Computed values

| compound | case | functional | directionally averaged hole effective mass (harmonic mean) [m_e] |
|---|---|---|---|
| Pb₃ICl₅ | two-dimensional (2D) nanosheet | DFT-r2SCAN | 2.048 |